{"formula": "O vacancy with 2 N in place of 2 O beside it near the interface of amorphous Al₂O₃ on amorphous InGaZnO₄", "case": "0.6 angstroms inside the Al₂O₃ (amorphous) from interface 1", "xc": "HISS", "remark": "one site in one model; a nearby site is lower; a lower state of another sort isn't counted; the defect moves or rebonds away from this site; includes a wider rearrangement of the stack; the same calculation in HSE06 missed its lab check", "+4/+1 CTL referenced to the VBM of amorphous InGaZnO₄ [eV]": 2.21, "+4/0 CTL referenced to the VBM of amorphous InGaZnO₄ [eV]": 2.26}
{"formula": "AlSb", "sg": "No. 216", "case": "oxygen interstitial, q = -2, defect density 1×10²⁰ cm⁻³, RTA at 300 K, without phonon-carrier scattering", "xc": "PBEsol (partly with r2SCAN force constants) + T-matrix and Boltzmann transport", "remark": "the same calculation in r2SCAN missed its lab check on dopants that give free carriers; the defect's scattering is probably a little low", "phonon frequency at 50% cumulative lattice thermal conductivity [THz]": 0.85, "mean free path below which phonons carry 50% of the heat [nm]": 620}
{"formula": "regular Si-Si bond with added 2 F near the interface of nitrided SiO2 on Si(001)", "case": "at a depth of 1.2 Å in the Si from interface 1", "xc": "DFT (r2SCAN)", "remark": "one site in one model; not checked against measurements", "binding energy (positive if bound) relative to 2 separate atoms of interstitial F 8.7 Å into the Si (Fermi level at the VBM of Si) [eV]": 3.46, "binding energy (positive if bound) relative to 2 separate atoms of interstitial F 8.7 Å into the Si (Fermi level at mid-gap of Si) [eV]": 4.22, "binding energy (positive if bound) relative to 2 separate atoms of interstitial F 8.7 Å into the Si (Fermi level at the CBM of Si) [eV]": 4.24}
{"formula": "amorphous HfO2 with 6.7 OH per nm²", "case": "reaction HfCl4 → HfCl3* + Cl* at a full inhibitor layer of iodoethane (bound by EtI → C2H5* + I*; 1.7 per nm²), less one molecule per cell,, 1.19 nm² cell", "xc": "HSE06-D3(BJ)//r2SCAN+rVV10", "remark": "not checked against measurements; one patch of a glass that a learned potential made", "apparent barrier (transition state vs. separated reactants) [eV]": -1.45, "E_a from the adsorbed state [eV]": 1.27, "E_TS(inhibited) − E_TS(uninhibited), each at its best site [eV]": 0.92, "reaction energy before product desorption, relative to the separated reactants [eV]": -1.57}
{"formula": "adsorbed HN(CH₃)₂ on tetragonal MoSi₂(112) (Si termination, Si precoverage 14.5 nm⁻²)", "case": "in-plane cell area 1.24 nm²", "xc": "RPBE//rev-vdW-DF2", "remark": "the same calculation in rev-vdW-DF2 missed its lab check on clean surfaces; the surface itself rearranges; the layer rearranges into a higher form than its reference, and a lower one may exist; the layer is metastable", "surface binding energy of the adsorbate, E_b (negative if bound) [eV]": -0.54, "shift in adsorption energy vs. the clean surface (positive if weaker) [eV]": 0.14}
{"formula": "chromium–iodine neutral-atom pair in isolation", "case": "pair energy minus the sum of the isolated-atom energies, lowest state found", "xc": "scalar-relativistic r2SCAN", "remark": "not checked against measurements", "E_int at R = 0.7 Å [eV]": 643.0, "E_int at R = 0.8 Å [eV]": 404.0, "E_int at R = 0.9 Å [eV]": 264.1, "E_int at R = 1 Å [eV]": 174.0, "E_int at R = 1.1 Å [eV]": 114.0, "E_int at R = 1.2 Å [eV]": 75.19}
{"formula": "diamond cubic Si", "case": "pair made of gold on a lattice site and the oxygen interstitial, Cs-symmetric defect, net charge 0", "xc": "RPBE at r2SCAN's lattice", "O–Si separation averaged over 2 neighbours of the defect's oxygen atom (64-site supercell, single-k-point sampling) [angstrom]": 1.646}
{"formula": "wurtzite GaN", "sg": "P63mc", "case": "Pb on Ga's site, net spin 1 μB at charge 0 and 0 μB at charge -1", "xc": "hybrid DFT (HSE06)", "ΔQ (0/-1) [amu^½ Å]": 1.73, "max. atomic displacement, 0/-1 [angstrom]": 0.24}